Calculated properties

Task: estimate the r²SCAN ΔSCF on r²SCAN+rVV10 geometries result for a surface Mo atom (bonded to 10 Mo, and to Si of the adsorbate; 0.1 Å above the adsorbate-free surface's top heavy atom; one of 2 alike) beside reacted SiH2I2 (split into Si (on Mo), 2 × H (on Mo) and 2 × I (on Mo)) on uncovered (110) face of molybdenum (coverage 0.89 per nm²) (remark: its lab check passed, but had no case like this; other products may be lower).
Answer: core-level Mo 3d5/2 binding energy (from the Fermi level, calibrated to one measured line) 227.83 eV, core-level Mo 3d5/2 binding-energy shift (relative to the substrate's own line) -0.07 eV, initial-state part of the Mo 3d5/2 shift (relative to the substrate's own line) 0.06 eV and final-state (screening) part of the Mo 3d5/2 shift (relative to the substrate's own line) -0.13 eV